Calculated properties

crystal	symmetry	case	method	remark	result	expt.
A15 Fe	Pm-3n	-	optB86b-vdW	-	mean density of states in a window of roughly ±0.2 eV centred on EF 1.186 states/eV per atom; near-EF spin polarization -8.83 %; largest atomic spin magnetic moment 2.290 μ_B	Fe (γ, Fm-3m): ordered moment 0.7 μB (for Fe, neutron diffraction)
GeHfO₃	R3m, no. 160	-	SG4	-	volume 13.8 Å³ per atom	-
VLiF₆	C2/m, no. 12	uniaxially strained by +2.4% along [001], zero transverse strain	PET-OMAD-S (machine-learned potential)	-	elastic strain energy 0.669 meV per atom; stress along the uniaxial loading direction (positive for tension) 0.691 GPa	-
MoTa₅	P4/mmm, no. 123	-	SOGGA	-	volume 17.2 Å³ per atom	-
Mo₃As₂P	P6̄2c, no. 190	-	r2SCAN	-	mean density of states in a window of roughly ±0.4 eV centred on EF 0.423 states/eV per atom; ω_max(Γ) of the simulation cell 367.5 cm^-1; energy relative to the composition-weighted average of MoP and MoAs in their P6̄m2 forms 19.60 meV per atom	-
Mg3ZnS3Te	R3m	on the lattice of Cd3ZnS3Te	HSE06	-	calculated bandgap energy 2.66 eV	-
ZnCdS2	P4/mmm	-	PBEsol	-	mean density of states in a window of roughly ±0.4 eV centred on EF 0.216 states/eV per atom; ω_max(Γ) of the simulation cell 291.8 cm^-1	-
GaSrN	P4/nmm, no. 129	uniaxial [100] strain of -3%	HSE06	-	volume 18.4 Å³ per atom	-
Cd₂GeSiAs₃P	P1, no. 1	-	PBEsol	-	volume 23.6 Å³ per atom	-
AlPd₂Y	P6₃/mmc, no. 194	-	PBEsol	-	mean density of states in a window of roughly ±0.2 eV centred on EF 0.561 states/eV per atom	-
BiCu₄In₄Sb₃	P4̄3m, no. 215	-	r2SCAN	-	volume 22.5 Å³ per atom	-
AlSnMn	P4₂/mmc, no. 131	-	v2-sregTM	-	mean density of states in a window of roughly ±0.2 eV centred on EF 0.517 states/eV per atom; near-EF spin polarization -4.85 %; largest atomic spin magnetic moment 1.983 μ_B	-
YSeI	Pmmn, no. 59	-3% (001) biaxial strain, out-of-plane dimension fixed	optB88-vdW	-	lowest q = 0 optical phonon frequency ν_opt (minus sign if imaginary) 40.07 cm^-1	-
MnRuTe₄	P2/m, no. 10	-	r2SCAN+rVV10	-	mean density of states in a window of roughly ±0.2 eV centred on EF 0.602 states/eV per atom; near-EF spin polarization -10.80 %; largest atomic spin magnetic moment 3.652 μ_B	-
Cu2ZnSiS4	Pmn21	+0.75% uniaxial strain along [001]	RS-DDH	-	calculated direct band gap 2.659 eV	unstrained Cu2ZnSiS4 (wurtz-stannite, Pmn21): smallest direct gap 3.32 eV (300 K)
W₅Nb₄	P3̄m1, no. 164	-	PBEsol	-	bulk elastic modulus 256 GPa	-
GaBiAg₂S₄	I4̄, no. 82	-	LDA	-	volume 23.2 Å³ per atom	-
HgNaSbTe₄	I4̄, no. 82	-	PBEsol	-	elastic modulus C44 2.49 GPa	-
AlGa₃Zn₂O₈	R3̄m, no. 166	-	HSE06+BSE	-	refractive index n at 589 nm with electron-hole interaction 1.944	-
Pt₂B	P6₃/mmc, no. 194	+2.25% (0001) biaxial strain, out-of-plane dimension fixed	PBEsol	-	lowest q = 0 optical phonon frequency ν_opt (minus sign if imaginary) 17.24 cm^-1	-
Sn₄CuPd₂	R3̄m, no. 166	pressurized to 1 GPa	r2SCAN+SOC	-	volume 20.6 Å³ per atom	-
Al₅PSb₄	R3m, no. 160	-	r2SCAN	-	ΔHf -0.31 eV atom⁻¹	-
Cd₂Pb₄SeTe₅	P3m1, no. 156	-	TASK	-	me* 0.16 m_0	-
Cd₃Mg₃S₄Te₂	P3m1, no. 156	-	LDA	-	calculated bandgap energy 0.35 eV	-
Ir₃Rh₃V₂	P6̄m2, no. 187	-	PBEsol	-	volume 13.4 Å³ per atom	-
Sn₃RhLa	I4mm, no. 107	-	PBEsol	-	bulk elastic modulus 85 GPa	-
Nb₃Ta₃Li₂O₁₆	C2, no. 5	-	r2SCAN+D3(BJ)	doubtful: it includes the strain energy of another functional's geometry	energy relative to the composition-weighted average of LiTa₃O₈ and LiNb₃O₈ in their C2/c forms 0.419 meV per atom	-
CdZnAl4O8	F-43m	-	PET-OMAD-S (machine-learned potential)	without LO-TO splitting	maximum zone-center phonon frequency (no LO-TO splitting) 809 cm^-1	-
ZrHfS₃Te	P3m1, no. 156	-	HSE06	-	calculated bandgap energy 0.00 eV	-
AlScN₂	C2/m, no. 12	-	LDA	-	calculated bandgap energy 0.62 eV	-
Al₄InP₄Sb	R3m, no. 160	-	HISS	-	calculated bandgap energy 1.16 eV	-
Y2ZnGeN4	I-4	-	r2SCAN	without LO-TO splitting	maximum zone-center phonon frequency (no LO-TO splitting) 679 cm^-1	-